When the reaction AlMe2(OiPr) → AlC4H10O* + CH3* (AlMe2(OiPr) = isopropoxodimethylaluminium) at a full inhibitor layer of butanethiol (bound by BuSH → C4H9* + S* + ½ H2; 2.7 per nm²), less one molecule per cell, on pristine W(110) (1.48 nm² cell, gas at 10 Pa) is calculated with transition-state theory on optB88-vdW//r²SCAN+rVV10 (remark: not checked against measurements; the product can fall back, so it assumes a further step that takes 1 s; with estimated vibrations), the log10 of the net rate per site in s⁻¹, ignoring competing reactions (150 °C) is -0.2, the log10 of the net rate per site in s⁻¹, ignoring competing reactions (250 °C) is -0.2 and the log10 of the net rate per site in s⁻¹, ignoring competing reactions (350 °C) is -0.2.
We ran transition-state theory on ωB97M-V//r²SCAN+rVV10 on the reaction NH2* + Hthd → thd* + NH3 (Hthd = 2,2,6,6-tetramethyl-3,5-heptanedione (enol)) on a-Si3N4 with 4.3 NH2/nm² and 4.3 NH/nm² (2.33 nm² cell, gas at 10 Pa) (remark: r2SCAN+rVV10 missed its lab check on sticking probabilities; a higher saddle may lie on the way; an upper limit; its edge-sharing tetrahedra may be unusually reactive; one patch of a glass that a learned potential made; the slab has a lower form) and found that its log10 of the net rate per site in s⁻¹, ignoring competing reactions (150 °C) is -5.2, its log10 of the net rate per site in s⁻¹, ignoring competing reactions (250 °C) is -4.7, its log10 of the net rate per site in s⁻¹, ignoring competing reactions (350 °C) is -4.3 and its log10 of the net rate per site in s⁻¹, ignoring competing reactions (450 °C) is -4.0.
When the reaction O-H* + MoO2Cl2 → O-MoO2Cl* + HCl at a full inhibitor layer of methanesulfonic acid (bound by MeSO3H + OH* → CH3SO3* + H2O; 3.4 per nm²), less one molecule per cell, on amorphous SiO2 with 4.1 OH per 100 Å² of surface (1.45 nm² cell, gas at 10 Pa) is calculated with transition-state theory on rev-vdW-DF2//r²SCAN+rVV10 (remark: not checked against measurements; one patch of a glass that a learned potential made; the slab has a lower form; with estimated vibrations), the log10 of the net rate per site in s⁻¹, ignoring competing reactions (250 °C) is -5.6, the log10 of the net rate per site in s⁻¹, ignoring competing reactions (400 °C) is -4.6 and the log10 of the net rate per site in s⁻¹, ignoring competing reactions (550 °C) is -3.9.
When the reaction [C5H7O2]* + AlMe2(OiPr) → Me* + [C5H7O2]AlMe(OiPr)* (AlMe2(OiPr) = isopropoxodimethylaluminium) at a full inhibitor layer of acetylacetone (enol) (bound by Hacac + OH* → C5H7O2* + H2O; 3.6 per nm²), less one molecule per cell, on amorphous Al2O3 with 7.2 OH per 100 Å² of surface (1.11 nm² cell, gas at 10 Pa) is calculated with transition-state theory on ωB97M-V//r²SCAN+rVV10 (remark: not checked against measurements; a higher saddle may lie on the way; one patch of a glass that a learned potential made; the product can fall back, so it assumes a further step that takes 1 s; the slab has a lower form; with estimated vibrations), the log10 of the net rate per site in s⁻¹, ignoring competing reactions (150 °C) is -7.3, the log10 of the net rate per site in s⁻¹, ignoring competing reactions (250 °C) is -8.5 and the log10 of the net rate per site in s⁻¹, ignoring competing reactions (350 °C) is -9.7.
When the reaction C4H12NOSi* + H* → C4H13NOSi at a full inhibitor layer of bis(dimethylamino)dimethylsilane (bound by SiMe2(NMe2)2 + H* → SiC4H12N* + C2H7N; 1.7 per nm²) on amorphous HfO2 with 6.7 OH per 100 Å² of surface (1.19 nm² cell) is calculated with transition-state theory on rev-vdW-DF2//r²SCAN+rVV10 (remark: r2SCAN+rVV10 missed its lab check on layers' densities and losses; one patch of a glass that a learned potential made), the log10 of the net rate per site in s⁻¹, ignoring competing reactions (150 °C) is -9.0, the log10 of the net rate per site in s⁻¹, ignoring competing reactions (250 °C) is -3.6, the log10 of the net rate per site in s⁻¹, ignoring competing reactions (350 °C) is 0.0 and the log10 of the net rate per site in s⁻¹, ignoring competing reactions (450 °C) is 2.6.
We ran transition-state theory on optB88-vdW//r²SCAN+rVV10 on the reaction RuO4 → RuO3* + O* at a full inhibitor layer of ethanol (bound by EtOH → C2H5O* + ½ H2; 5.7 per nm²), less one molecule per cell, on pristine Ru(0001) (1.57 nm² cell, gas at 10 Pa) (remark: not checked against measurements; an unconfirmed saddle; other bonds change too; the adsorbed precursor is ionized, so this holds only at about one per cell; the inhibitors move aside, over an unknown barrier; with estimated vibrations) and found that its log10 of the net rate per site in s⁻¹, ignoring competing reactions (150 °C) is 4.3, its log10 of the net rate per site in s⁻¹, ignoring competing reactions (250 °C) is 4.3 and its log10 of the net rate per site in s⁻¹, ignoring competing reactions (350 °C) is 4.2.
We ran transition-state theory on r²SCAN+rVV10 on the reaction Hf(NEtMe)4 → C12H31HfN4* + H* (by C-H scission; Hf(NEtMe)4 = tetrakis(ethylmethylamido)hafnium) on pristine Cu(111) (1.48 nm² cell, gas at 10 Pa) (remark: this method missed its lab check on sticking probabilities; assumes that the H is carried off; with estimated vibrations) and found that its log10 of the net rate per site in s⁻¹, ignoring competing reactions (150 °C) is 4.1, its log10 of the net rate per site in s⁻¹, ignoring competing reactions (250 °C) is 4.1, its log10 of the net rate per site in s⁻¹, ignoring competing reactions (350 °C) is 4.0 and its log10 of the net rate per site in s⁻¹, ignoring competing reactions (450 °C) is 4.0.